DFT results

compound  space group  case  functional  remark  result
YRhGa intermetallic  No. 62  (010) surface, 8.5 Å thick film  HISS  -  electronic DOS in a window of about ±0.2 eV centered on the Fermi energy 0.542 states/eV per atom
Nb3In  Pm-3n  -  rev-vdW-DF2  -  electronic DOS in a window of about ±0.4 eV centered on the Fermi energy 1.338 states/eV per atom
Rb₃HCl₂  -  (11-20)-cut slab, ~9 Å thick ({110} of the parent cubic lattice), outermost Rb replaced by K  DFT-PBEsol  -  EA 1.07 eV
6H hexagonal perovskite Ta₂SrBa₃O₉  -  neutral Sr on the Ta site, periodic cell with 30 atoms  MS1  -  net μ_spin per cell 3 μB; maximum site-projected spin moment 0.807 μB
Hf₂FeCu intermetallic  No. 123  (110) surface, 6.6 Å thick film  DFT-PBEsol  -  E_vac − EF 4.11 eV
Co₂Pt₃Ni intermetallic  No. 123  -  DFT-r2SCAN  doubtful: it includes the strain energy of another functional's geometry  formation enthalpy -0.14 eV atom⁻¹
CaSc₂Zn₉ intermetallic  No. 12  (100) surface, 12.8 Å thick film  DFT-HSE06  doubtful: it includes the strain energy of another functional's geometry  surface energy σ 1.22 J/m²
SnGeSb₄Te₈  No. 12  isolated sheet, 1 monolayer  rev-vdW-DF2  -  ionization potential 4.93 eV
BaIrGa₂ intermetallic  No. 194  Pb incorporated on the Ga sublattice, 1 in every 16 substituted  optB88-vdW  doubtful: it includes the strain energy of another functional's geometry  substitutional energy 0.91 eV
HgTlCl (mercury thallium chloride)  No. 129  (100) surface, 10.9 Å thick film  r2SCAN+SOC  -  ionization potential 4.94 eV
Hf₂Mn₃Fe intermetallic  No. 194  -  DFT-PBEsol  -  V/N 13.5 Å³ per atom
GaAl2P2Sb  I-4m2  (100) surface, 4.0 Å film  r2SCAN+SOC  -  theoretical electronic band gap 1.53 eV
Sc₃Ru₂Al intermetallic  No. 123  (110) surface, 9.1 Å thick film  r2SCAN+SOC  -  surface energy σ 1.88 J/m²
CoCu₂Al₄ intermetallic  No. 8  (010) surface, 6.9 Å thick film  HISS  doubtful: it includes the strain energy of another functional's geometry  surface energy σ 1.66 J/m²
BaAg₄Sb₂ (barium silver antimonide)  No. 136  (100) surface, 12.7 Å thick film  vdW-DF2  -  E_vac − EF 4.12 eV
AlGa₃PSb₃  No. 25  neutral P vacancy, 32 atoms per supercell, pure elements as reference  SCAN+rVV10  doubtful: it includes the strain energy of another functional's geometry  E_f 3.35 eV